Computed values

Within rev-vdW-DF2, Hf replacing Te in alpha-TeO2 (substitution level 1/8) (remark: doubtful: it includes the strain energy of another functional's geometry) is found to have a substitutional energy of -8.07 eV.
IrMn3Hf4 [Pmmm, no. 47] was studied in GGA-PBEsol, where its calculated energy band gap equals 0.00 eV.
SbAs3Ag4Se8 [R-3m, no. 166] was studied in PET-OMat-S (machine-learned potential), where its C44 equals 16.45 GPa, its maximum phonon frequency at Γ (simulation cell) equals 187.8 cm-1, its VRH Poisson's ratio equals 0.352, its longitudinal wave speed cL in a polycrystal equals 3.659 km/s, its transverse sound velocity vt of the polycrystalline aggregate equals 1.748 km/s and its elastic-constant Debye temperature TD equals 207.5 K.
The (100) surface of CeRh2Ge2 [I4/mmm] (4.1 Å film) was studied in HISS, where its DOS within ~0.2 eV of EF equals 0.527 states/eV per atom.
The (001) surface of Al2Pd8Hf [Immm, no. 71] (12.2 Å thick film) was studied in HISS, where its DOS within ~0.2 eV of EF equals 0.233 states/eV per atom.
RhLaMgSi2 [I-4m2, no. 119] was studied in r²SCAN, where its DOS within ~0.4 eV of EF equals 0.455 states/eV per atom.
As replacing S in MnAg2GeS4 [I-4, no. 82] (substitution level 1/16) was studied in GGA-PBEsol, where its substitutional energy equals 1.38 eV.
Li replacing W in tetragonal WO3 [P4/ncc, no. 130] (substitution level 1/8) was studied in r2SCAN+rVV10 (remark: doubtful: the moment doesn't fit the electron count, so bands are partly filled on this k-mesh), where its total magnetic moment per cell equals 2.481 μ_B and its largest local magnetic moment (spin contribution) equals 0.628 μ_B.
Within optB86b-vdW, Nb replacing Si in Zr2Si [I4/mcm, no. 140] (substitution level 1/8) is found to have a DOS within ~0.4 eV of EF of 0.759 states/eV per atom.
CaMg2CdTeSe3 [Immm] was studied in GGA-PBEsol, where its calculated energy band gap equals 0.69 eV.
Within GGA-PBEsol, Al4Cu5Co [C2/m, no. 12] is found to have an E_form of -0.17 eV atom⁻¹.
Within LDA, a neutral Sb-site vacancy in Rh6HfSb [P4/mmm, no. 123] (relative to the pure elements, supercell of 32 atoms) (remark: doubtful: it includes the strain energy of another functional's geometry) is found to have a ΔEf of 4.32 eV.
Within r²SCAN, Ni3MgCaO8 [Cm, no. 8] is found to have a mixing energy relative to Ca2Ni3O8 and Mg2Ni3O8 in the C2/m structure of 22.34 meV atom⁻¹.
O replacing S in TiS [P-6m2, no. 187] (substitution level 1/18) was studied in GGA-PBEsol, where its substitutional energy equals -0.60 eV.
The (001) surface of CuPt [I4_1/amd, no. 141] (9.5 Å thick film) was studied in HSE, where its calculated energy band gap equals 0.00 eV.
Within HSE, W2PtAl3 [R-3m] is found to have a C33 of 504.5 GPa, a C44 of 127.6 GPa, a VRH Poisson's ratio of 0.240, a longitudinal wave speed cL in a polycrystal of 5.667 km/s, a transverse sound velocity vt of the polycrystalline aggregate of 3.316 km/s and an elastic-constant Debye temperature TD of 448.3 K.
The (100) surface of Co2LaSiP [I4mm, no. 107] (5.9 Å thick film) was studied in GGA-PBEsol, where its net magnetic moment μ equals 0.00 μ_B/atom.
Within r2SCAN+SOC, Al replacing Zn (next to 12 Zn) in Zn7Ta [Fm-3m, no. 225] (substitution level 1/28) (remark: doubtful) is found to have a DOS within ~0.4 eV of EF of 0.285 states/eV per atom.
Within r2SCAN+D3(BJ), Te replacing In in beta-InSe [P6_3/mmc, no. 194] (substitution level 1/16) is found to have a total magnetic moment per cell of 1 μ_B and a largest local magnetic moment (spin contribution) of 0.323 μ_B.
A neutral W-site vacancy (site 2 of 6) in ordered Hf0.5Ti0.5W7 [Cmmm, no. 65] (32-atom supercell) was studied in r²SCAN, where its DOS within ~0.4 eV of EF equals 0.580 states/eV per atom.
Ru substituting for Nb (5-fold site) in Ba2Nb5O9 [P4/mmm] (1 in 10) was studied in r2SCAN+SOC, where its DOS within ~0.4 eV of EF equals 0.200 states/eV per atom.
Within r²SCAN, K2SCl6 [Fm-3m] is found to have an E_form of -1.15 eV atom⁻¹.
The (010) surface of ordered Cd0.75Zn0.25Se0.75Te0.25 [Cm, no. 8] (10.7 Å thick film) was studied in HSE, where its calculated minimum direct energy gap equals 2.253 eV.
Ge replacing Pt in L12-ordered Pt3Cr (dopant: Ge, 16.7%) was studied in AM05, where its DOS within ~0.4 eV of EF equals 0.813 states/eV per atom, its spin polarisation in the vicinity of the Fermi level equals 43.62 %, its total magnetic moment per cell equals 6.553 μ_B and its largest local magnetic moment (spin contribution) equals 2.972 μ_B.
The (001) surface of AlPd4 [P2_13, no. 198] (6.6 Å thick film) was studied in HSE, where its work function Φ equals 4.63 eV.
ordered SnS1.2Se0.8 [C2/m, no. 12] was studied in rVV10, where its atomic volume equals 25.0 Å^3/atom.
A two-dimensional structure of TaZrHfS6 [P312, no. 149] (1-layer slab) was studied in HSE06+D3(BJ) (remark: doubtful: it includes the strain energy of another functional's geometry), where its E_form equals -1.47 eV atom⁻¹.
The (001) surface of BeCsF3 [P2_12_12_1, no. 19] (12.9 Å thick film) was studied in GGA-PBEsol, where its calculated energy band gap equals 6.47 eV.
Within HSE, NiSi2 [Fm-3m, no. 225] is found to have a DOS within ~0.4 eV of EF of 0.236 states/eV per atom.
The (11-20) surface of Ba2AuN [R-3m] (14.0 Å film) was studied in HSE12s+SOC, where its ionization energy equals 2.99 eV.
Within r²SCAN, a neutral Au vacancy (site 1 of 3) in Sr2Au4Ge3As [P-4m2] (30-atom cell, from the pure elements) is found to have a ΔEf of 0.92 eV.
Within LDA, the (010) surface of In2ScYN4 [P2_1/m, no. 11] (8.3 Å thick film) (remark: doubtful: it includes the strain energy of another functional's geometry) is found to have a surface energy σ of 2.26 J m-2.